CsCrCl3 (P63/mmc): theory against experiment

Lattice constant c. Calculations give 6.03 Å with GGA-PBEsol. Experiment gives 6.228 Å (hexagonal, CsNiCl3 type).

Lattice constant a. Calculations give 7.124 Å with GGA-PBEsol. In the lab it is 7.257 Å (α, single crystal, X-ray diffraction) and 7.249 Å (hexagonal, CsNiCl3 type).